| formula | space group | system | method | remark | computed band gap [eV] |
|---|---|---|---|---|---|
| PdKH | Cmcm | - | HSE06 | - | 1.8 |
| Zr5Mo | P4/mmm | - | LDA | - | 0.0 |
| SnSrS₂ | Pmn2₁ | (100) surface plane, 4.1 Å thick film | HSE06 | - | 2.6 |
| CoMg₄ | C2/c | (001) surface plane, 3.9 Å thick film | HSE06 | - | 0.0 |
| CuHfSc | - | (100)-oriented slab, thickness: approx. 8 Å | LDA | - | 0.0 |
| TiHfCdO₅ | Cmc2₁ | - | HSE06 | - | 4.7 |
| PtSSe | Cm | - | HSE06+D3(BJ) | doubtful: the gap is so narrow that the bands may be crossed or inverted | 0.1 |
| Ga₄P₃Bi | P4̄3m | - | LDA | - | 0.0 |